First-principles data

DFT-r2SCAN run on cubic AcK4Np3O12 in Im-3m, cubic finished: conduction-band effective mass = 3.50 mₑ
r2SCAN+U run on melilite-type MnO7Si2Sr2 finished: conduction-band effective mass = 0.47 mₑ